Relaxed structures from a DFT study of a Si vacancy near the interface of SiO2 on 4H-SiC(1-100)

They can include metastable forms and reference structures, such as a clean host or a free molecule. Learned potentials proposed many of the starting structures, and made any amorphous part.

A periodic cell (C80H4O69Si111, charge +2), relaxed in r2SCAN:
264
Lattice="12.3112 0 0 0 10.0772 0 -0.1149 0.7693 25.09" pbc="T T T"
Si 7.599 5.182 0.175
Si 4.501 5.3 0.208
C 7.744 7.085 0.202
C 1.48 7.203 0.24
C 4.589 7.21 0.163
H 3.02 10.059 0.182
Si 1.468 5.318 0.336
Si 10.743 5.163 0.356
C 10.73 7.054 0.366
Si 6.148 7.789 1.047
Si 6.082 2.705 1.139
C 6.053 4.591 1.074
C 9.137 4.557 1.121
Si 3.044 7.791 1.115
Si 9.17 2.713 1.214
Si 12.287 2.668 1.175
Si 3.012 2.808 1.157
C 12.299 4.556 1.214
Si 9.198 7.776 1.186
Si 12.269 7.789 1.162
C 3.028 9.66 1.206
C 6.155 9.671 1.162
C 9.182 9.67 1.172
C 12.23 9.666 1.196
C 2.998 4.699 1.258
Si 4.586 0.217 2.018
C 4.541 2.116 2.023
Si 1.486 0.217 2.054
Si 7.656 0.203 2.079
Si 10.709 0.204 2.082
C 1.515 2.132 2.088
C 7.623 2.1 2.066
C 10.728 2.098 2.069
Si 6.097 5.234 2.88
Si 9.152 5.228 2.895
Si 12.222 5.248 2.948
C 6.132 7.128 2.861
C 9.192 7.122 2.944
C 12.259 7.126 2.928
C 3.044 7.169 2.92
Si 3.009 5.303 3.014
Si 4.57 2.708 3.802
Si 7.643 2.712 3.821
Si 10.72 2.709 3.822
C 4.546 4.598 3.846
C 7.627 4.603 3.804
C 10.7 4.603 3.808
Si 1.495 7.735 3.795
Si 7.652 7.749 3.808
Si 4.592 7.763 3.776
Si 10.724 7.76 3.823
C 1.488 9.627 3.839
C 7.66 9.634 3.843
C 10.723 9.639 3.846
C 4.585 9.652 3.814
Si 1.478 2.75 3.873
C 1.452 4.712 4.07
Si 3.035 0.172 4.702
Si 6.122 0.189 4.706
Si 9.193 0.193 4.729
Si 12.265 0.184 4.715
C 3.034 2.114 4.722
C 6.108 2.084 4.696
C 9.191 2.09 4.713
C 12.263 2.081 4.704
C 1.109 5.381 5.385
Si 4.662 5.214 5.591
Si 7.675 5.235 5.576
Si 10.71 5.263 5.551
C 1.411 6.885 5.554
C 4.577 7.089 5.578
C 7.657 7.122 5.589
C 10.72 7.133 5.598
C 0.123 4.705 6.335
Si 0.001 2.746 6.434
Si 3.087 2.643 6.496
Si 6.151 2.683 6.463
Si 9.224 2.708 6.484
C 6.144 4.574 6.485
C 9.231 4.599 6.48
Si 3.021 7.649 6.462
Si 6.133 7.738 6.486
Si 12.249 7.724 6.507
Si 9.193 7.76 6.496
C -0.02 9.617 6.482
C 3.019 9.568 6.462
C 6.128 9.623 6.477
C 9.216 9.646 6.5
C 1.516 2.108 7.344
C 4.611 2.056 7.338
C 7.683 2.078 7.356
C 10.793 2.124 7.371
Si 1.508 10.245 7.368
Si 4.584 10.211 7.354
Si 7.677 10.261 7.379
Si 10.764 10.277 7.389
Si 0.002 5.266 8.225
C 3.062 7.077 8.248
C 6.156 7.108 8.245
Si 6.159 5.221 8.25
Si 9.232 5.237 8.261
C -0.033 7.136 8.284
C 9.219 7.128 8.264
Si 3.107 5.209 8.353
Si 1.502 2.686 9.136
Si 4.616 2.68 9.102
Si 7.685 2.704 9.13
C 1.518 4.577 9.101
C 7.686 4.592 9.097
Si 4.641 7.719 9.146
C 1.515 9.631 9.145
C 4.598 9.601 9.119
C 7.69 9.632 9.144
Si 10.778 2.721 9.175
C 4.644 4.572 9.168
C 10.779 4.614 9.156
Si 1.513 7.744 9.155
Si 7.689 7.749 9.163
Si 10.732 7.76 9.191
C 10.768 9.649 9.165
C 3.066 2.041 9.914
C 6.13 2.061 9.965
C 9.223 2.085 10.011
Si 3.07 10.22 10.02
Si 6.142 10.254 10.004
C 0.003 2.099 10.101
Si -0.014 10.271 10.091
Si 9.23 10.278 10.052
Si 1.504 5.239 10.919
Si 7.667 5.234 10.851
C 1.531 7.126 10.92
C 4.674 7.106 10.923
C 7.693 7.131 10.937
Si 4.67 5.217 11.01
Si 10.748 5.262 10.999
C 10.723 7.154 10.986
Si 3.051 2.692 11.624
Si 6.084 2.671 11.729
C 3.048 4.584 11.736
Si 9.232 2.683 11.794
C 9.147 4.557 11.757
Si 3.122 7.697 11.778
Si -0.021 7.766 11.812
Si 6.188 7.799 11.839
C 3.085 9.565 11.793
C 6.148 9.671 11.763
C 9.235 9.694 11.835
Si 0.001 2.752 11.932
C 6.229 4.545 11.857
C -0.025 4.649 11.911
Si 9.186 7.818 11.886
C -0.007 9.627 11.879
C 4.529 2.085 12.596
C 7.626 2.113 12.629
C 1.625 2.045 12.651
C 10.752 2.087 12.715
Si 1.578 10.216 12.702
Si 4.604 10.271 12.664
Si 7.663 10.324 12.681
Si 10.774 10.29 12.804
O 8.728 4.949 13.128
O 3.293 6.921 13.223
O -0.061 7.101 13.305
Si 7.188 4.451 13.535
Si 3.001 5.331 13.46
O 6.391 7.487 13.459
O 8.979 7.561 13.509
Si 0.086 5.505 13.624
H 10.683 2.481 13.74
O 2.133 2.525 13.945
O 7.34 2.836 13.879
Si 3.778 2.769 14.142
H 4.635 9.807 14.064
O 1.571 5.24 14.188
O 1.736 9.699 14.22
O 7.615 9.713 14.189
O 4.022 4.398 14.315
Si 7.66 8.083 14.351
O 10.833 9.82 14.364
O 11.385 5.078 14.797
O 6.668 5.126 14.864
O 4.207 2.067 15.498
O 2.799 7.726 15.741
Si 1.766 8.985 15.677
O 7.649 7.803 15.936
Si 11.191 9.403 15.905
O 0.237 8.507 15.954
Si 11.342 4.676 16.375
Si 6.121 5.157 16.392
O 11.028 3.089 16.452
O 5.08 6.399 16.451
O 9.949 8.671 16.595
O 2.287 10.091 16.749
O 11.527 0.609 16.803
Si 3.992 7.514 16.839
Si 4.209 2.829 16.936
O 5.503 3.771 16.948
O 2.969 3.855 17.103
O 0.465 4.927 17.124
O 10.134 5.452 17.094
O 4.627 9.014 17.1
Si 8.504 8.348 17.25
O 7.435 5.265 17.273
Si 11.705 2.03 17.476
O 0.944 2.421 17.718
Si 3.592 10.139 17.73
Si 1.541 3.925 17.841
O 4.183 1.56 17.944
Si 8.81 5.533 18.026
O 7.764 9.636 17.956
O 3.255 7.087 18.223
O 8.681 7.143 18.354
O 11.035 2.142 18.935
O 8.899 4.371 19.172
O 3.179 9.581 19.196
O 1.801 4.336 19.383
Si 8.005 10.209 19.49
Si 3.321 8.002 19.562
O 9.579 9.794 19.611
O 7.88 1.79 19.78
O 4.796 7.761 20.174
Si 8.556 3.244 20.322
O 11.671 8.147 20.35
Si 11.275 2.153 20.538
O 2.066 7.597 20.473
O 6.999 9.319 20.465
Si 10.657 9.373 20.734
Si 1.19 4.334 20.877
O 0.195 3.071 21.032
O 9.897 2.778 21.112
O 0.372 5.728 21.081
Si 0.591 7.336 21.066
Si 6.104 8.07 21.062
O 11.527 10.709 21.053
O 6.938 6.684 21.243
O 7.776 4.172 21.451
O 9.651 8.978 21.937
O 2.415 4.148 21.969
Si 7.784 5.64 22.162
O 9.225 6.413 22.398
O 5.501 8.347 22.541
O 0.599 7.899 22.578
Si 9.354 7.9 23.062
O 2.926 8.965 23.113
Si 2.711 4.51 23.509
Si 1.392 8.802 23.626
Si 4.465 8.935 23.599
O 7.265 5.473 23.717
O 0.769 10.321 23.694
O 4.94 10.505 23.748
O 4.052 5.429 23.808
O 7.628 0.919 23.858
O 10.492 0.895 23.893
O 1.43 5.421 23.946
O 7.984 8.269 23.913
O 10.633 8.14 24.044
H 10.74 5.482 24.051
Si 6.152 1.133 24.545
Si 11.983 1.063 24.557
Si 9.058 1.224 24.584
O 2.833 3.278 24.612
O -0.082 2.68 24.789
O 5.933 2.741 24.756
O 9.067 2.845 24.807

A periodic cell (C80H4O69Si111, charge +2), relaxed in r2SCAN:
264
Lattice="12.3112 0 0 0 10.0772 0 -0.1149 0.7693 25.09" pbc="T T T"
Si 4.55 5.261 0.146
Si 7.63 5.156 0.179
C 7.769 7.059 0.209
C 1.496 7.15 0.228
C 4.608 7.17 0.156
H 3.025 9.986 0.178
Si 10.748 5.121 0.339
Si 1.486 5.266 0.271
C 10.749 7.009 0.382
Si 6.168 7.763 1.047
Si 12.29 2.607 1.129
Si 3.042 2.741 1.087
Si 6.104 2.678 1.131
C 0.01 4.495 1.148
C 9.163 4.524 1.135
C 6.077 4.565 1.059
Si 3.055 7.732 1.111
Si 9.187 2.678 1.218
C 3.03 4.637 1.158
Si 9.22 7.746 1.198
Si 12.299 7.724 1.178
C 3.046 9.598 1.207
C 6.169 9.644 1.157
C 9.195 9.639 1.178
C 12.238 9.602 1.196
Si 1.498 0.13 2.045
Si 4.599 0.187 2.014
C 1.532 2.047 2.002
C 4.553 2.087 1.999
Si 7.667 0.179 2.083
Si 10.724 0.166 2.088
C 7.637 2.076 2.066
C 10.751 2.063 2.068
Si 12.282 5.149 2.891
Si 3.099 5.236 2.869
Si 6.115 5.22 2.867
Si 9.191 5.209 2.911
C 3.049 7.096 2.933
C 6.149 7.114 2.859
C 0 7.04 2.964
C 9.22 7.1 2.956
Si 1.504 2.637 3.754
Si 4.573 2.695 3.788
Si 7.653 2.7 3.822
Si 10.741 2.686 3.826
C 4.549 4.587 3.817
C 7.649 4.593 3.806
C 10.774 4.572 3.827
Si 7.67 7.738 3.816
Si 10.752 7.723 3.845
Si 4.612 7.753 3.791
C 4.588 9.642 3.803
C 7.67 9.623 3.845
Si 1.52 7.648 3.867
C 1.502 9.565 3.853
C 10.748 9.615 3.852
Si 3.04 0.168 4.704
Si 6.127 0.19 4.708
Si 9.205 0.182 4.734
Si 12.288 0.162 4.73
C -0.011 2.102 4.702
C 3.02 2.113 4.688
C 6.107 2.085 4.684
C 9.206 2.08 4.711
Si 7.66 5.243 5.585
Si 4.528 5.273 5.579
Si 10.804 5.265 5.591
C 4.599 7.147 5.575
C 7.668 7.133 5.595
C 10.748 7.135 5.616
C 1.512 6.886 5.725
C 1.507 5.382 6.063
C 0.185 4.706 6.426
C 2.826 4.707 6.422
Si 0.025 2.749 6.48
Si 2.978 2.748 6.468
Si 6.11 2.725 6.452
Si 9.22 2.724 6.484
C 6.076 4.615 6.453
C 9.25 4.615 6.471
Si 3.076 7.728 6.513
Si 12.263 7.727 6.536
Si 6.139 7.768 6.485
Si 9.203 7.765 6.503
C -0.015 9.619 6.498
C 3.029 9.622 6.477
C 6.124 9.657 6.481
C 9.218 9.654 6.505
C 4.549 2.127 7.304
C 7.662 2.11 7.341
C 1.496 2.081 7.376
C 10.785 2.136 7.373
Si 1.506 10.264 7.395
Si 4.576 10.283 7.356
Si 7.67 10.29 7.376
Si 10.762 10.288 7.398
Si 6.114 5.251 8.231
C 6.14 7.141 8.246
Si -0.026 5.274 8.338
Si 3.026 5.271 8.339
Si 9.212 5.254 8.26
C 3.063 7.143 8.298
C 9.211 7.145 8.271
C 12.269 7.144 8.318
Si 4.58 2.725 9.081
Si 7.661 2.733 9.119
C 4.592 4.615 9.145
C 7.653 4.62 9.08
C 4.591 9.647 9.12
C 7.678 9.66 9.142
Si 1.484 2.709 9.157
Si 10.759 2.733 9.188
C 1.488 4.606 9.177
C 10.737 4.625 9.191
Si 1.512 7.778 9.187
Si 4.63 7.764 9.164
Si 7.673 7.774 9.162
Si 10.718 7.779 9.208
C 1.5 9.655 9.169
C 10.757 9.668 9.176
C 3.05 2.071 9.925
C 6.103 2.098 9.947
C 9.198 2.107 10.009
Si 3.061 10.251 10.03
Si 6.127 10.291 10.001
C -0.019 2.121 10.12
Si -0.028 10.294 10.106
Si 9.213 10.3 10.055
Si 7.643 5.26 10.84
C 1.516 7.148 10.95
C 4.663 7.139 10.936
C 7.678 7.157 10.937
Si 4.641 5.247 10.995
Si 1.481 5.258 10.96
Si 10.723 5.284 11.03
C 10.708 7.175 11.003
Si 3.036 2.721 11.632
Si 6.062 2.698 11.714
Si 9.209 2.705 11.794
C 3.035 4.611 11.758
C 6.203 4.572 11.843
C 9.118 4.58 11.76
Si 3.112 7.723 11.796
Si -0.035 7.79 11.832
Si 6.174 7.826 11.843
C 3.073 9.592 11.804
C 6.136 9.699 11.762
C 9.218 9.717 11.838
C -0.051 4.672 11.942
Si 9.169 7.841 11.89
C -0.022 9.651 11.893
Si -0.02 2.776 11.953
C 4.517 2.111 12.595
C 7.602 2.137 12.621
C 1.61 2.07 12.664
C 10.727 2.108 12.725
Si 1.567 10.241 12.713
Si 4.594 10.299 12.667
Si 7.646 10.35 12.681
Si 10.755 10.311 12.81
O 8.695 4.974 13.126
O 3.289 6.946 13.241
O 12.23 7.126 13.326
Si 7.155 4.475 13.524
Si 2.994 5.356 13.477
O 6.378 7.516 13.463
O 8.965 7.584 13.514
Si 0.072 5.53 13.642
H 10.647 2.503 13.749
O 7.309 2.861 13.87
O 2.127 2.547 13.957
Si 3.774 2.79 14.143
H 4.633 9.836 14.067
O 1.56 5.268 14.201
O 1.726 9.721 14.232
O 7.603 9.74 14.192
O 4.013 4.418 14.332
Si 7.647 8.11 14.353
O 10.813 9.828 14.368
O 11.366 5.1 14.81
O 6.647 5.146 14.86
O 4.22 2.075 15.489
O 2.79 7.739 15.748
Si 1.757 8.998 15.683
O 7.638 7.823 15.939
Si 11.18 9.406 15.902
O 0.23 8.515 15.958
Si 11.331 4.689 16.381
Si 6.115 5.169 16.39
O 11.012 3.102 16.455
O 5.079 6.414 16.455
O 9.946 8.67 16.605
O 11.512 0.617 16.795
Si 3.99 7.529 16.837
O 2.277 10.097 16.765
Si 4.21 2.837 16.925
O 5.498 3.786 16.956
O 2.962 3.856 17.065
O 0.459 4.935 17.119
O 10.133 5.466 17.114
O 4.625 9.03 17.097
O 7.435 5.271 17.264
Si 8.498 8.353 17.253
Si 11.696 2.036 17.465
O 0.936 2.425 17.698
Si 3.59 10.151 17.732
Si 1.54 3.925 17.811
O 4.176 1.574 17.942
Si 8.801 5.539 18.03
O 7.768 9.643 17.967
O 3.263 7.099 18.226
O 8.665 7.149 18.36
O 11.034 2.136 18.929
O 8.89 4.372 19.174
O 3.196 9.591 19.205
O 1.823 4.329 19.349
Si 8.018 10.206 19.5
Si 3.341 8.011 19.564
O 9.591 9.784 19.622
O 7.895 1.784 19.792
O 4.816 7.766 20.175
Si 8.57 3.24 20.323
O 11.696 8.144 20.341
Si 11.289 2.15 20.527
O 2.092 7.6 20.482
O 7.021 9.314 20.483
Si 10.68 9.366 20.732
Si 1.215 4.32 20.839
O 0.218 3.061 21.009
O 0.397 5.714 21.05
Si 0.611 7.321 21.049
O 11.543 10.707 21.049
O 9.918 2.782 21.109
Si 6.125 8.061 21.065
O 6.957 6.672 21.245
O 7.792 4.16 21.459
O 2.457 4.122 21.911
O 9.695 8.964 21.951
Si 7.808 5.631 22.16
O 9.251 6.403 22.389
O 5.524 8.325 22.55
O 0.609 7.855 22.573
Si 9.392 7.881 23.069
O 2.94 8.927 23.111
Si 2.756 4.473 23.449
Si 1.405 8.757 23.617
Si 4.48 8.911 23.597
O 4.101 5.389 23.746
O 7.301 5.459 23.718
O 0.778 10.271 23.685
O 4.945 10.482 23.75
O 10.491 0.836 23.891
O 7.639 0.887 23.857
O 1.467 5.383 23.88
O 8.024 8.247 23.924
H 10.711 5.457 24.026
O 10.672 8.107 24.061
Si 11.982 0.996 24.545
Si 6.164 1.106 24.542
O 2.867 3.23 24.542
Si 9.066 1.186 24.587
O 5.954 2.717 24.746
O -0.091 2.615 24.752
O 9.088 2.809 24.811

A periodic cell (C80H4O69Si111, net moment 2 μB), relaxed in r2SCAN:
264
Lattice="12.3112 0 0 0 10.0772 0 -0.1149 0.7693 25.09" pbc="T T T"
Si 4.553 5.261 0.149
Si 7.643 5.153 0.201
C 1.504 7.149 0.24
C 7.777 7.057 0.218
C 4.619 7.177 0.151
H 3.016 10.034 0.177
Si 1.498 5.26 0.288
Si 10.771 5.112 0.379
C 10.759 7 0.401
Si 12.295 2.601 1.131
Si 6.099 2.685 1.14
Si 3.029 2.76 1.103
C 9.17 4.517 1.146
C 6.087 4.57 1.059
C 3.056 4.654 1.141
Si 3.069 7.756 1.12
Si 6.172 7.765 1.056
Si 9.191 2.672 1.233
C 0.028 4.48 1.157
Si -0.003 7.695 1.22
Si 9.229 7.737 1.215
C 3.044 9.619 1.194
C 6.166 9.649 1.163
C 9.192 9.632 1.191
C 12.236 9.583 1.211
Si 4.589 0.203 2.021
C 1.524 2.042 2.002
C 4.546 2.1 1.998
Si 1.496 0.144 2.058
Si 7.664 0.179 2.095
Si 10.727 0.154 2.105
C 7.632 2.076 2.072
C 10.749 2.052 2.077
Si 6.104 5.224 2.878
Si 9.209 5.196 2.931
Si 3.052 5.291 2.878
C 6.155 7.123 2.862
C 3.083 7.159 2.909
Si 0.111 5.014 2.98
C 0.025 6.989 2.983
C 9.224 7.091 2.965
Si 1.386 2.745 3.744
Si 4.534 2.728 3.788
Si 7.637 2.705 3.83
Si 10.727 2.68 3.844
C 4.551 4.614 3.801
C 7.647 4.594 3.808
C 10.766 4.561 3.83
Si 7.673 7.734 3.819
Si 10.777 7.687 3.849
Si 4.61 7.778 3.785
C 4.58 9.669 3.81
Si 1.533 7.643 3.871
C 1.491 9.572 3.852
C 7.661 9.623 3.853
C 10.741 9.588 3.859
Si 3.012 0.209 4.694
Si 6.113 0.205 4.708
Si 9.202 0.172 4.735
Si 12.276 0.155 4.736
C 6.082 2.099 4.685
C 9.182 2.07 4.717
C 12.253 2.051 4.726
C 2.964 2.158 4.667
Si 7.653 5.239 5.588
Si 10.805 5.238 5.593
Si 4.506 5.267 5.57
C 7.663 7.131 5.599
C 10.75 7.118 5.627
C 4.586 7.154 5.573
C 1.512 6.929 5.71
C 1.497 5.385 6.043
Si 6.094 2.732 6.45
Si 2.967 2.779 6.447
Si 9.207 2.72 6.486
Si -0.003 2.756 6.472
C 6.069 4.619 6.456
C 9.234 4.609 6.48
C 0.132 4.693 6.468
C 2.86 4.708 6.462
Si -0.031 7.722 6.534
Si 3.049 7.739 6.506
Si 6.124 7.767 6.477
Si 9.207 7.754 6.498
C -0.027 9.614 6.509
C 3.022 9.642 6.473
C 9.21 9.646 6.511
C 6.115 9.659 6.483
C 4.537 2.132 7.302
C 7.647 2.106 7.345
Si 4.562 10.293 7.346
C 1.482 2.092 7.37
C 10.764 2.13 7.387
Si 1.495 10.276 7.384
Si 7.66 10.287 7.37
Si 10.756 10.286 7.395
Si 6.101 5.249 8.229
C 6.132 7.142 8.247
Si 9.208 5.246 8.261
Si -0.038 5.253 8.302
Si 3.022 5.26 8.298
C 3.056 7.148 8.298
C 9.205 7.139 8.276
C 12.264 7.137 8.322
Si 1.474 2.719 9.14
Si 4.569 2.733 9.071
Si 7.65 2.732 9.114
C 7.643 4.619 9.086
C 4.583 9.649 9.12
C 7.669 9.657 9.144
Si 10.746 2.737 9.186
C 1.481 4.609 9.179
C 4.588 4.619 9.162
C 10.724 4.625 9.211
Si 1.505 7.771 9.175
Si 4.615 7.762 9.153
Si 7.666 7.77 9.154
Si 10.72 7.772 9.198
C 1.491 9.655 9.168
C 10.748 9.664 9.18
C 3.04 2.071 9.921
C 6.092 2.096 9.948
C 9.184 2.103 10.016
Si 3.05 10.252 10.018
Si 6.117 10.29 9.992
Si 9.205 10.297 10.048
C -0.027 2.12 10.12
Si -0.034 10.294 10.096
Si 7.637 5.257 10.838
Si 1.474 5.258 10.94
C 4.656 7.139 10.938
C 7.671 7.155 10.94
Si 4.635 5.244 10.982
Si 10.712 5.28 11.023
C 1.51 7.149 10.952
C 10.702 7.173 11.006
Si 3.026 2.722 11.619
Si 6.055 2.699 11.705
Si 9.199 2.706 11.79
C 3.027 4.61 11.758
C 9.111 4.583 11.769
Si 3.103 7.72 11.789
Si -0.041 7.786 11.826
Si 6.165 7.824 11.836
C 3.066 9.591 11.802
C 6.128 9.698 11.761
C 9.21 9.715 11.84
Si -0.027 2.776 11.94
C 6.197 4.571 11.851
C 12.254 4.671 11.943
Si 9.164 7.838 11.882
C -0.029 9.649 11.893
C 4.508 2.112 12.592
C 7.592 2.137 12.624
C 1.603 2.07 12.66
C 10.719 2.107 12.723
Si 1.56 10.242 12.7
Si 4.585 10.299 12.657
Si 7.638 10.35 12.674
Si 10.748 10.311 12.799
O 8.687 4.968 13.141
O 3.279 6.947 13.243
O 12.226 7.126 13.328
Si 7.144 4.47 13.516
Si 2.985 5.355 13.465
O 6.372 7.519 13.466
O 8.962 7.585 13.516
Si 0.07 5.528 13.629
H 10.642 2.501 13.747
O 7.298 2.857 13.878
O 2.119 2.542 13.96
Si 3.764 2.792 14.13
H 4.623 9.842 14.062
O 1.555 5.269 14.205
O 1.718 9.733 14.231
O 7.598 9.744 14.192
O 4 4.42 14.336
Si 7.644 8.114 14.343
O 10.807 9.834 14.368
O 11.37 5.106 14.814
O 6.64 5.143 14.859
O 4.211 2.083 15.486
O 2.79 7.749 15.749
Si 1.756 9.008 15.673
O 7.639 7.832 15.937
Si 11.179 9.414 15.894
O 0.23 8.525 15.963
Si 11.331 4.696 16.379
Si 6.112 5.172 16.383
O 11.01 3.11 16.465
O 5.081 6.423 16.46
O 9.952 8.674 16.611
O 11.51 0.625 16.793
Si 3.991 7.538 16.833
O 2.276 10.102 16.765
Si 4.202 2.845 16.916
O 5.489 3.795 16.961
O 2.955 3.864 17.069
O 0.454 4.94 17.133
O 10.133 5.473 17.114
O 4.627 9.039 17.092
Si 8.499 8.359 17.248
O 7.432 5.271 17.262
Si 11.694 2.041 17.469
O 0.935 2.43 17.703
Si 3.59 10.157 17.729
Si 1.538 3.931 17.821
O 4.172 1.583 17.937
Si 8.798 5.542 18.028
O 7.779 9.649 17.971
O 3.264 7.111 18.223
O 8.661 7.151 18.356
O 11.035 2.135 18.934
O 8.89 4.371 19.167
O 3.204 9.598 19.203
O 1.831 4.332 19.356
Si 8.029 10.205 19.51
Si 3.351 8.017 19.566
O 9.6 9.784 19.633
O 7.903 1.787 19.795
O 4.833 7.77 20.155
Si 8.573 3.248 20.33
O 11.714 8.155 20.337
Si 11.294 2.155 20.534
O 2.103 7.604 20.48
O 7.027 9.314 20.483
Si 10.69 9.366 20.748
Si 1.227 4.33 20.854
O 0.224 3.07 21.001
O 0.404 5.724 21.04
O 9.924 2.794 21.108
Si 0.624 7.331 21.062
Si 6.128 8.063 21.076
O 11.549 10.714 21.051
O 6.956 6.673 21.251
O 7.794 4.171 21.454
O 2.465 4.133 21.916
O 9.711 8.953 21.958
Si 7.817 5.64 22.175
O 9.263 6.408 22.367
O 5.509 8.339 22.539
O 0.618 7.866 22.575
Si 9.409 7.873 23.088
O 2.938 8.934 23.115
Si 2.767 4.493 23.465
Si 1.407 8.755 23.647
Si 4.477 8.917 23.615
O 4.125 5.397 23.726
O 7.324 5.461 23.725
O 0.765 10.263 23.687
O 4.954 10.488 23.744
O 10.481 0.817 23.9
O 7.638 0.88 23.866
O 1.481 5.412 23.869
O 8.031 8.231 23.92
H 10.708 5.468 24.056
O 10.685 8.095 24.073
O 2.863 3.245 24.544
Si 11.973 0.975 24.571
Si 6.164 1.109 24.559
Si 9.064 1.177 24.61
O 5.958 2.72 24.749
O -0.11 2.596 24.751
O 9.083 2.8 24.821
